Computed values

When Bi diffusion along the Σ11 (113)[11̄0] symmetric tilt grain boundary in fcc Rh is calculated with GGA-PBEsol (remark: the same calculation in r2SCAN missed its lab check), the segregation energy from its most stable site in bulk Rh (negative if bound) is -0.54 eV.